monoclinic LaAsO₃ [P2₁/c]
functional: DFT-HSE06
formation energy: -2.54 eV/atom